We ran HSE on tetragonal Mg$_{5}$Ni (P4/mmm, No. 123) and found that its formation energy from the elements is -0.05 eV/atom.

When trigonal Al$_{6}$P$_{2}$AsSb$_{3}$ (P3m1, No. 156) (-3% (11$\bar{2}$0) biaxial strain) is calculated with r²SCAN, the E$_{strained}$ − E$_{unstrained}$ is 20.10 meV per atom and the average in-plane stress (tensile positive) is -4.253 GPa.

We ran revTPSS on ZrTiV2Si2 (P4mm) and found that its formation energy from the elements is -0.78 eV/atom.

We ran HSE on orthorhombic Ag$_{2}$ZnSiSe$_{3}$S (Pmn2$_{1}$, No. 31) and found that its calculated bandgap is 2.00 eV.

When orthorhombic CaGa$_{2}$SiP$_{2}$N$_{2}$ (Fmm2, No. 42) is calculated with OFR2, the V/N is 15.9 A^3/atom.

We ran GGA-PBEsol on orthorhombic TaMoSi (Ima2, No. 46) and found that its V/N is 15.0 A^3/atom.

When trigonal Ti$_{3}$MoAl$_{2}$C$_{2}$ (P3m1, No. 156) is calculated with r²SCAN+D3(BJ)-ATM+SOC, the electronic density of states near the Fermi level (within about 0.2 eV) is 0.334 states/eV per atom.

We ran GGA-PBEsol on monoclinic ordered Ba$_{2}$ZnAs$_{1.5}$P$_{0.5}$ (Cm, No. 8) and found that its arithmetic mean of the Voigt and Reuss shear moduli is 21.08 GPa, its VRH-averaged elastic modulus E is 54.30 GPa, its maximum phonon frequency at Γ (simulation cell) is 251.8 1/cm, its mixing energy relative to Ba$_{2}$ZnAs$_{2}$ and Ba$_{2}$ZnP$_{2}$ in the Ibam structure is 1.659 meV per atom, its VRH Poisson's ratio is 0.288 and its longitudinal sound velocity v$_{l}$ (polycrystalline) is 3.636 km s⁻¹.

When L21 MnCo$_{2}$Al (+2.4% (111) biaxial strain) is calculated with DFT-LDA, the calculated bandgap is 0.00 eV.

When beta-HgS (F$\bar{4}$3m, No. 216) is calculated with RPA@r²SCAN (remark: doubtful: it includes the strain energy of another functional's geometry), the formation energy from the elements is -0.24 eV/atom. In experiments on it, the formation enthalpy is -53.6 kJ/mol (metacinnabar, 298.15 K).

When tetragonal AgMg$_{2}$InO$_{4}$ (I$\bar{4}$2m, No. 121) is calculated with r²SCAN (remark: doubtful), the hole eff. mass (directional harmonic avg.) is 2.232 mₑ.

When orthorhombic KRbCrH$_{5}$ (Pmmm, No. 47) is calculated with HISS (remark: not the ground state; doubtful), the average electron effective mass is 0.81 mₑ.

When tetragonal LaAuGa$_{6}$ (P4/mmm, No. 123) (+2% (100) biaxial strain) is calculated with DFT-LDA, the electronic density of states near the Fermi level (within about 0.2 eV) is 0.271 states/eV per atom.

We ran GGA-PBEsol on cubic NiGaSn (F$\bar{4}$3m, No. 216) and found that its electrical resistivity at 300 K is 7.4 uOhm cm.

We ran r²SCAN on cubic BaSrTiNbO$_{6}$ (F$\bar{4}$3m, No. 216) and found that its calculated density is 5.934 g/cm3, its nearest-neighbor distance averaged over all atoms is 2.167 Å, its length of lattice vector a is 8.025 Å and its mean bond length between the Ti site and its 6 nearest neighbours is 1.997 Å.

When monoclinic Ba$_{2}$SiF$_{8}$ (C2/m, No. 12) is calculated with r²SCAN+D3(BJ), the formation energy from the elements is -3.89 eV/atom.